We ran r2SCAN on CdGeO3 in R-3c and found that its pressure coefficient dν/dP of the highest optical mode at Γ is 6.65 cm⁻¹ per GPa, its Gruneisen parameter of the highest-frequency Gamma-point phonon is 1.86, its frequency–pressure slope of the highest-lying Raman line is 2.87 cm⁻¹ per GPa, its lowest mode Grüneisen parameter among Γ-point phonons above 50 cm⁻¹ is 0.51, its bulk modulus under hydrostatic pressure is 213 GPa and its highest zone-centre vibrational wavenumber excluding the longitudinal-optical (LO) shift is 761 cm⁻¹.
When ScCa2NaO4 in Cm (gap: G0W0) is calculated with the Bethe-Salpeter equation (on r2SCAN's bands, from G0W0's gap), the calculated first bright exciton energy (based on the G0W0 gap) is 6.06 eV.